{"compound": "Nb-substituted IrAl(110) (one Al replaced in the terminating Al/Ir plane)", "method": "rev-vdW-DF2", "height of Nb above the clean surface's top atoms [Å]": -0.02, "displacement of Nb from the lattice site [Å]": 0.02, "distance from Nb to the nearest Ir [Å]": 2.65, "distance from Nb to the nearest Al [Å]": 2.99, "Bader charge of Nb [e]": 1.33, "largest displacement of a host atom [Å]": 0.14}
{"compound": "F atom transfer from adsorbed AlF₃ to the Al-terminated Al₃Ti(110) surface, leaving AlF₂*", "method": "r2SCAN+rVV10//rev-vdW-DF2", "remark": "the same calculation in rev-vdW-DF2 missed its lab check", "activation barrier from the adsorbed reactant [eV]": 0.78, "energy of the transition state relative to the gas-phase reactant [eV]": -1.63}
{"compound": "wurtzite GaN", "space_group": "P6₃mc", "system": "Sr on the Ga site (Sr_Ga), direction-averaged, q = -1, n_def = 1e20 cm⁻³, carrier-phonon scattering not included", "method": "HSE06 (partly with r2SCAN force constants) + T-matrix and Boltzmann transport", "remark": "the same calculation in r2SCAN missed its lab check on dopants that give free carriers; the defect's scattering is probably a little low; from a small supercell, whose images affect the defect strongly", "reduction of the lattice thermal conductivity at 300 K [%]": 58, "added thermal resistivity at 300 K [m K/kW]": 5.7}
{"compound": "CaF₂", "space_group": "Fm3̄m", "system": "Li interstitial (Liᵢ), μ_i = μ_i(pure element) for every species", "method": "rev-vdW-DF2 with HSE06 band edges", "remark": "a lower state may be missing; not checked against measurements", "formation energy with Fermi level in mid gap [eV]": -1.24, "most stable charge with Fermi level in mid gap [e]": 1}
{"compound": "gas-phase DEA channel IrI(CO) + e⁻ → IrI⁻ + CO", "method": "CCSD(T)//ωB97X-D3(BJ)", "remark": "not checked against measurements; a ground state's spin is unsure", "thermochemical threshold energy at 0 K [eV]": 0.30}
{"compound": "uncovered (0001) face of ruthenium", "system": "intact adsorbed HNMe2, adsorption density 0.99 nm⁻²", "method": "r2SCAN on r2SCAN+rVV10 geometries", "work function with the adsorbate [eV]": 3.99}
{"compound": "parallel bilayer of H-MoTe2 midway between AbA BcB and AbA CaC stacking", "system": "compressive normal stress of 0.5 GPa across the layers, letters run bottom to top, capital letters denote anions", "method": "HSE06-D3(BJ) on r2SCAN+rVV10 geometries", "remark": "not checked against measurements; sensitive to the layer spacing, which this method didn't relax", "energy (enthalpy) relative to AbA BcB stacking [meV per unit cell]": 47.56}
{"compound": "gaseous SiCl3(OSiH3)", "system": "name: trichloro(siloxy)silane", "method": "ωB97X-D3(BJ)", "zero-point energy [eV]": 0.993}